| compound | symmetry | system | method | mean radial shift ⟨Δr⟩ of the defect's first neighbours (negative if inward) [angstrom] | maximum change in position of a host atom [angstrom] |
|---|---|---|---|---|---|
| TiCoNiZn intermetallic | F$\bar{4}$3m | neutral Zn vacancy defect, supercell of 32 atoms | DFT-PBEsol | -0.072 | 0.080 |